DFT results

With RPBE//rev-vdW-DF2, we obtain for N(CH₃)₂-precovered (3.9 nm⁻²), Si-terminated TaSi₂(10-12) with adsorbed Si₂H₆ (surface cell area 1.53 nm²) (remark: the same calculation in rev-vdW-DF2 missed its lab check on clean surfaces; an adsorbed state may be short-lived; an adsorbate has partly split; it may split as it lands; it binds differently on the clean surface) an adsorption energy difference from the bare surface (positive if weaker) of 0.66 eV. With rev-vdW-DF2, we obtain for CH₃CH₂I coadsorbed with acac on Ru(0001) (acac preadsorbed at 2.5 nm⁻²) (1.59 nm² cell, acac: acetylacetonate) (remark: this method missed its lab check on clean surfaces; the clean surface's cell may differ in width) an adsorption energy difference from the bare surface (positive if weaker) of -0.18 eV. With RPBE//rev-vdW-DF2, we obtain for CO-precovered (7.4 nm⁻²), Al-terminated RuAl(100) with adsorbed Al(C₂H₅)₃ (surface cell area 1.07 nm²) (remark: the same calculation in rev-vdW-DF2 missed its lab check on clean surfaces; the layer rearranges into a lower form than its reference; it binds differently on the clean surface) an adsorption energy difference from the bare surface (positive if weaker) of 1.42 eV. Calculations on CH₃-precovered (7.1 nm⁻²), Al-terminated Al₃Ti(110) with adsorbed TiCl₄ (surface cell area 1.4 nm²) with r2SCAN+rVV10//rev-vdW-DF2 (remark: the same calculation in rev-vdW-DF2 missed its lab check on clean surfaces; the layer has a lower arrangement that the search missed; the layer is metastable; it binds differently on the clean surface) yield an adsorption energy difference from the bare surface (positive if weaker) of 2.11 eV. Calculations on SiHCl₃* on Si-terminated PtSi(011) (b < a < c) at a preadsorbed Pt coverage of 17.7 nm⁻² (surface cell area 1.58 nm²) with RPBE//rev-vdW-DF2 (remark: the same calculation in rev-vdW-DF2 missed its lab check on clean surfaces; an adsorbed state may be short-lived; it may split as it lands; it binds differently on the clean surface) yield an adsorption energy difference from the bare surface (positive if weaker) of 0.08 eV. With r2SCAN+rVV10//rev-vdW-DF2, we obtain for CH₃ on silicon-terminated CoSi₂(111) with a pre-existing N,N′-diisopropylacetamidinate (iPr-amd) coverage of 1.3 per nm² (1.49 nm² cell, iPr-amd: N,N'-diisopropylacetamidinate) (remark: the same calculation in rev-vdW-DF2 missed its lab check on clean surfaces; the clean surface's cell may differ in width) an adsorption energy difference from the bare surface (positive if weaker) of 0.14 eV. Calculations on TiCpCl3 adsorbed on Al-terminated γ-TiAl(110) precovered with 17.5 Al per nm² (surface cell area 1.37 nm²) with r2SCAN+rVV10//rev-vdW-DF2 (remark: the same calculation in rev-vdW-DF2 missed its lab check on clean surfaces; the energy of spin polarization is rev-vdW-DF2's; an adsorbed state may be short-lived; the slab's lower magnetic state isn't used; it binds differently on the clean surface) yield an adsorption energy difference from the bare surface (positive if weaker) of -0.38 eV. With rev-vdW-DF2, we obtain for WCl₅ on the Si-terminated (112) surface of tetragonal WSi₂ bearing 4.8 CH₃ species per nm² (surface cell area 1.24 nm²) (remark: this method missed its lab check on clean surfaces; an adsorbed state may be short-lived; it binds differently on the clean surface) an adsorption energy difference from the bare surface (positive if weaker) of 2.25 eV. With rev-vdW-DF2, we obtain for SiCl4 adsorbed on Co/Si-terminated CoSi(100) precovered with 3.2 Me-amd per nm² (1.56 nm² cell, Me-amd: N,N'-dimethylacetamidinate) (remark: this method missed its lab check on clean surfaces; the layer has a lower arrangement that the search missed; the clean surface's cell may differ in width; it binds differently on the clean surface) an adsorption energy difference from the bare surface (positive if weaker) of 0.16 eV. Calculations on SiH₂I₂* on Cl-precovered Ni-terminated δ-Ni₂Si(100) (cell axes ordered b < a < c, 5.7 Cl per nm²) (surface cell area 1.05 nm²) with rev-vdW-DF2 (remark: this method missed its lab check on clean surfaces; an adsorbed state may be short-lived; it may split as it lands; an adsorbate has partly split) yield an adsorption energy difference from the bare surface (positive if weaker) of 1.19 eV. With r2SCAN+rVV10//rev-vdW-DF2, we obtain for AlH3(N(CH3)3) adsorbed on Rh(111) precovered with 2.5 Me-amd per nm² (1.57 nm² cell, Me-amd: N,N'-dimethylacetamidinate) (remark: the same calculation in rev-vdW-DF2 missed its lab check on clean surfaces; it may split as it lands; the slab's lower magnetic state isn't used; the clean surface's cell may differ in width) an adsorption energy difference from the bare surface (positive if weaker) of 0.85 eV. With optB88-vdW//rev-vdW-DF2, we obtain for Al(CH₃)₂Cl on Al/Sc-terminated Al₃Sc(111) with 2.5 Me-amd nm⁻² preadsorbed (2.03 nm² cell, Me-amd: N,N'-dimethylacetamidinate) (remark: the same calculation in rev-vdW-DF2 missed its lab check on clean surfaces; an adsorbed state may be short-lived; the clean surface's cell may differ in width; it binds differently on the clean surface) an adsorption energy difference from the bare surface (positive if weaker) of 0.12 eV. Calculations on CH₃OH adsorbed on the Mo(110) surface precovered with 4.5 × 10^14 N(CH₃)₂/cm² (surface cell area 1.12 nm²) with r2SCAN+rVV10//rev-vdW-DF2 (remark: the same calculation in rev-vdW-DF2 missed its lab check on clean surfaces; it binds differently on the clean surface) yield an adsorption energy difference from the bare surface (positive if weaker) of 0.59 eV. With r2SCAN+rVV10//rev-vdW-DF2, we obtain for SiH₄* on CsCl-structured RuSi(110), Ru/Si-terminated, precovered with 7.2 Cl nm⁻² (surface cell area 0.97 nm²) (remark: the same calculation in rev-vdW-DF2 missed its lab check on clean surfaces; the surface itself rearranges; the layer rearranges into a higher form than its reference, and a lower one may exist; an adsorbed state may be short-lived; it may split as it lands) an adsorption energy difference from the bare surface (positive if weaker) of 0.84 eV. Calculations on SiH3SiHSiH3 adsorbed on Si-terminated NbSi2(10-12) precovered with 5.2 I per nm² (1.53 nm² cell) with RPBE//rev-vdW-DF2 (remark: the same calculation in rev-vdW-DF2 missed its lab check on clean surfaces; the surface itself rearranges; the layer rearranges into a higher form than its reference, and a lower one may exist; an adsorbed state may be short-lived) yield an adsorption energy difference from the bare surface (positive if weaker) of 1.34 eV. With r2SCAN+rVV10//rev-vdW-DF2, we obtain for CH₂OH adsorbed on the Ir(211) surface precovered with 1.8 × 10^14 CH₂CHCH₂/cm² (surface cell area 1.09 nm²) (remark: the same calculation in rev-vdW-DF2 missed its lab check on clean surfaces; an adsorbed state may be short-lived) an adsorption energy difference from the bare surface (positive if weaker) of 0.20 eV. Calculations on atomic H on tetragonal-phase MoSi₂(112), Si termination, precovered by 1.8 C₆H₆ groups per nm² (surface cell area 1.65 nm²) with r2SCAN+rVV10//rev-vdW-DF2 (remark: the same calculation in rev-vdW-DF2 missed its lab check on clean surfaces; an adsorbed state may be short-lived; the clean surface's cell may differ in width) yield an adsorption energy difference from the bare surface (positive if weaker) of 0.22 eV. Calculations on Cu(acac)2 adsorbed on Al-terminated θ-CuAl2(001) precovered with 10.9 O per nm² (1.83 nm² cell, acac: acetylacetonate) with r2SCAN+rVV10//rev-vdW-DF2 (remark: the same calculation in rev-vdW-DF2 missed its lab check on clean surfaces; the surface itself rearranges; the layer rearranges into a lower form than its reference; an adsorbed state may be short-lived; it may split as it lands; the layer has a lower arrangement that the search missed; the clean surface was searched harder than the layer; it binds differently on the clean surface) yield an adsorption energy difference from the bare surface (positive if weaker) of 0.14 eV. Calculations on adsorbed CO₂ on Si-terminated Mo₃Si(110) carrying 17.0 pre-adsorbed O per nm² (surface cell area 1.35 nm²) with RPBE//rev-vdW-DF2 (remark: the same calculation in rev-vdW-DF2 missed its lab check on clean surfaces; the surface itself rearranges; the layer rearranges into a lower form than its reference; an adsorbed state may be short-lived; the layer has a lower arrangement that the search missed; the search may have missed a lower arrangement of the layer; may include a further rebuilding of the surface; it binds differently on the clean surface) yield an adsorption energy difference from the bare surface (positive if weaker) of -0.33 eV. With optB88-vdW//rev-vdW-DF2, we obtain for SiHCl₂* on Ni/Si-terminated NiSi(111) bearing 1.9 pre-adsorbed 1-dimethylamino-2-propoxide (dmap) ligands per nm² (1.54 nm² cell, dmap: 1-dimethylamino-2-propoxide) (remark: the same calculation in rev-vdW-DF2 missed its lab check on clean surfaces; the layer has a lower arrangement that the search missed; the clean surface's cell may differ in width) an adsorption energy difference from the bare surface (positive if weaker) of -0.27 eV. With rev-vdW-DF2, we obtain for CH₃CH(CH₂)CH₃-precovered (3.6 nm⁻²), Al-terminated Al₃Ta(110) with adsorbed Ta(CH₃)₃Cl₂ (surface cell area 1.4 nm²) (remark: this method missed its lab check on clean surfaces; it binds differently on the clean surface) an adsorption energy difference from the bare surface (positive if weaker) of 0.12 eV. Calculations on Al(C₂H₅)₃ on Al/Ir-terminated IrAl(110) with 2.9 preadsorbed CH₂CHCH₂ per nm² (surface cell area 1.02 nm²) with rev-vdW-DF2 (remark: this method missed its lab check on clean surfaces; an adsorbed state may be short-lived; it may split as it lands; a bond is so stretched that an adsorbate may be little more than its pieces) yield an adsorption energy difference from the bare surface (positive if weaker) of 1.06 eV. Calculations on IrCl(CO)3 adsorbed on Si-terminated IrSi(011) (axes b < a < c) precovered with 7.6 CH3 per nm² (surface cell area 1.57 nm²) with RPBE//rev-vdW-DF2 (remark: the same calculation in rev-vdW-DF2 missed its lab check on clean surfaces; an adsorbed state may be short-lived; it may split as it lands; it binds differently on the clean surface) yield an adsorption energy difference from the bare surface (positive if weaker) of 1.82 eV. With r2SCAN+rVV10//rev-vdW-DF2, we obtain for SiH4 adsorbed on Si-terminated MnP-type RhSi(011) (axes b < a < c) precovered with 4.4 PF3 per nm² (surface cell area 1.58 nm²) (remark: the same calculation in rev-vdW-DF2 missed its lab check on clean surfaces; an adsorbed state may be short-lived; it may split as it lands; it binds differently on the clean surface) an adsorption energy difference from the bare surface (positive if weaker) of 0.25 eV.